Simulation summary

compound  case  functional  remark  result
amorphous oxide with a metal composition of In:Ga:Zn = 4:1:1  In atom (bonded to 6 O; 3.92 Å from the defect) at an O vacancy holding one H (charge +1; as H on metal; the missing O was bonded to 2 In, 1 Ga and 1 Zn; nearest metals Ga at 1.9 Å, In at 2.3 Å, Zn at 2.5 Å, In at 2.7 Å and In at 3.9 Å)  LAK on r2SCAN geometries  such values missed their lab check, which had only other elements; a learned potential made the glass  quadrupole coupling C_Q of ¹¹⁵In -83 MHz
amorphous indium zinc oxide with an atomic In:Zn ratio of 2:1  In atom (bonded to 5 O; 2.98 Å from the defect) at an O vacancy (charge +2; the missing O was bonded to 2 In and 1 Zn; nearest metals In at 2.4 Å, Zn at 2.6 Å, In at 2.8 Å, In at 3.0 Å and In at 3.1 Å)  r²SCAN  such values missed their lab check, which had only other elements; a learned potential made the glass  quadrupole coupling C_Q of ¹¹⁵In 149 MHz; field-gradient asymmetry η 0.63
amorphous In-Zn oxide (In:Zn = 5:1)  In atom (with a share of the trapped electrons; neighbours O at 2.15, 2.31 and 2.47 Å; nearest metal In at 2.91 Å; 2.2 Å from the defect) at an O vacancy holding one H (charge -1; as H on metal; the missing O was bonded to 4 In; nearest metals In at 2.0 Å, In at 2.2 Å, In at 2.3 Å, In at 2.4 Å and Zn at 3.3 Å)  HSE06 on r2SCAN geometries  such values missed their lab check, which had only other elements; a learned potential made the glass; it may ionize in a larger cell; metals trap two of the electrons, and in HSE06 such forms are almost never as stable as charge +1  quadrupole coupling C_Q of ¹¹⁵In -365 MHz; field-gradient asymmetry η 0.54
amorphous oxide with a metal composition of In:Ga:Zn = 10:1:1  In atom (neighbours O at 2.11, 2.16, 2.18 and 2.22 Å; H at 1.76 Å; nearest metal In at 3.09 Å; 1.76 Å from the defect) at an O vacancy with one H 2.3 Å away (charge -1; as H on metal; the missing O was bonded to 3 In; the metals nearest to the vacant site are In at 1.5 Å, In at 1.9 Å, In at 2.3 Å, In at 3.1 Å and In at 3.5 Å)  r²SCAN  such values missed their lab check, which had only other elements; a learned potential made the glass; it may ionize in a larger cell; metals trap two of the electrons, and in HSE06 such forms are almost never as stable as charge +1  quadrupole coupling C_Q of ¹¹⁵In -329 MHz; field-gradient asymmetry η 0.75
amorphous oxide with a metal composition of In:Ga:Zn = 2:1:2  In atom (bonded to 6 O at 2.06 to 2.44 Å), defect-free quenched configuration #7  r2SCAN with semicore states  such values missed their lab check, which had only other elements; a learned potential made the glass  quadrupole coupling C_Q of ¹¹⁵In 259 MHz
amorphous indium zinc oxide with an atomic In:Zn ratio of 1:5  In atom (bonded to 5 O; to 6 O without the defect; 2.49 Å from the defect) at an O vacancy (charge +2; the missing O was bonded to 2 In and 2 Zn; nearest metals In at 2.4 Å, In at 2.5 Å, Zn at 2.6 Å, Zn at 2.6 Å and Zn at 3.4 Å)  HSE06 on r2SCAN geometries  such values missed their lab check, which had only other elements; a learned potential made the glass  quadrupole coupling C_Q of ¹¹⁵In -265 MHz
amorphous indium gallium oxide with an atomic In:Ga ratio of 3:1  In atom (bonded to 5 O at 2.08 to 2.28 Å), defect-free quenched configuration #8  LAK on r2SCAN geometries  such values missed their lab check, which had only other elements; a learned potential made the glass  quadrupole coupling C_Q of ¹¹⁵In -258 MHz
amorphous oxide with a metal composition of In:Ga:Zn = 3:1:1  In atom (bonded to 4 O; to 6 O without the defect; 2.21 Å from the defect) at an O vacancy (charge 0; the missing O was bonded to 2 In, 1 Ga and 1 Zn; nearest metals Ga at 1.4 Å, In at 2.0 Å, In at 2.2 Å, Zn at 2.6 Å and Ga at 3.2 Å)  HSE06 on r2SCAN geometries  such values missed their lab check, which had only other elements; a learned potential made the glass; it may ionize in a larger cell; the sign means little, as η is near 1  quadrupole coupling C_Q of ¹¹⁵In 290 MHz
amorphous oxide with a metal composition of In:Ga:Zn = 3:2:1  In atom (bonded to 5 O; to 6 O without the defect; 3.41 Å from the defect) at interstitial H (charge -1; as a hydroxyl; nearest metals Ga at 2.4 Å, In at 2.7 Å, Ga at 2.8 Å, Ga at 3.0 Å and Ga at 3.0 Å)  HSE06 on r2SCAN geometries  such values missed their lab check, which had only other elements; a learned potential made the glass; metals trap two of the electrons, and in HSE06 such forms are almost never as stable as charge +1; the sign means little, as η is near 1  quadrupole coupling C_Q of ¹¹⁵In -250 MHz
a-In2O3  In atom (bonded to 6 O; 2.99 Å from the defect) at interstitial H (charge +1; as a hydroxyl; nearest metals In at 2.4 Å, In at 2.6 Å, In at 2.7 Å, In at 2.9 Å and In at 3.0 Å)  LAK on r2SCAN geometries  such values missed their lab check, which had only other elements; a learned potential made the glass  quadrupole coupling C_Q of ¹¹⁵In 227 MHz
amorphous indium gallium oxide with an atomic In:Ga ratio of 1:5  In atom (bonded to 5 O; 3.01 Å from the defect) at interstitial H (charge -1; as a hydroxyl; nearest metals Ga at 2.6 Å, Ga at 2.6 Å, Ga at 2.7 Å, Ga at 2.8 Å and Ga at 3.0 Å)  r²SCAN  such values missed their lab check, which had only other elements; a learned potential made the glass; metals trap two of the electrons, and in HSE06 such forms are almost never as stable as charge +1; includes a lasting rearrangement of the glass  quadrupole coupling C_Q of ¹¹⁵In -102 MHz; field-gradient asymmetry η 0.75
amorphous indium zinc oxide with an atomic In:Zn ratio of 1:2  In atom (bonded to 5 O; to 6 O without the defect; 2.22 Å from the defect) at an O vacancy (charge 0; the missing O was bonded to 1 In and 3 Zn; nearest metals Zn at 1.7 Å, Zn at 1.8 Å, In at 2.2 Å, Zn at 2.7 Å and In at 3.0 Å)  HSE06 on r2SCAN geometries  such values missed their lab check, which had only other elements; a learned potential made the glass; it may ionize in a larger cell; includes a lasting rearrangement of the glass  quadrupole coupling C_Q of ¹¹⁵In -122 MHz
amorphous oxide with a metal composition of In:Ga:Zn = 2:3:1  In atom (bonded to 5 O; 3.86 Å from the defect) at an O vacancy (charge +2; the missing O was bonded to 2 Ga and 1 Zn; nearest metals Zn at 2.2 Å, In at 2.5 Å, Ga at 2.7 Å, Ga at 3.0 Å and Zn at 3.2 Å)  r²SCAN  such values missed their lab check, which had only other elements; a learned potential made the glass  quadrupole coupling C_Q of ¹¹⁵In 354 MHz; field-gradient asymmetry η 0.80
amorphous indium gallium oxide with an atomic In:Ga ratio of 2:1  In atom (with a share of the trapped electrons; neighbours O at 2.10, 2.13, 2.17 and 2.24 Å; nearest metal In at 2.99 Å; 2.02 Å from the defect) at an O vacancy (charge 0; the missing O was bonded to 3 In; nearest metals In at 1.7 Å, In at 2.0 Å, In at 2.2 Å, In at 3.2 Å and In at 3.3 Å)  r²SCAN  such values missed their lab check, which had only other elements; a learned potential made the glass; the sign means little, as η is near 1  quadrupole coupling C_Q of ¹¹⁵In -113 MHz; field-gradient asymmetry η 0.73
amorphous indium gallium oxide with an atomic In:Ga ratio of 1:2  In atom (bonded to 5 O; 3.48 Å from the defect) at interstitial H (charge -1; as H on metal; nearest metals Ga at 1.6 Å, Ga at 1.8 Å, Ga at 2.9 Å, Ga at 3.1 Å and In at 3.2 Å)  r²SCAN  such values missed their lab check, which had only other elements; a learned potential made the glass; usually not the lowest form at this charge; includes a lasting rearrangement of the glass  quadrupole coupling C_Q of ¹¹⁵In 62 MHz; field-gradient asymmetry η 0.84
amorphous oxide with a metal composition of In:Ga:Zn = 5:1:3  In atom (bonded to 6 O; 2.52 Å from the defect) at interstitial H (charge -1; as a hydroxyl; nearest metals In at 2.3 Å, Zn at 2.5 Å, In at 2.5 Å, In at 2.7 Å and Zn at 3.0 Å)  LAK on r2SCAN geometries  such values missed their lab check, which had only other elements; a learned potential made the glass; metals trap two of the electrons, and in HSE06 such forms are almost never as stable as charge +1; includes a lasting rearrangement of the glass  quadrupole coupling C_Q of ¹¹⁵In 191 MHz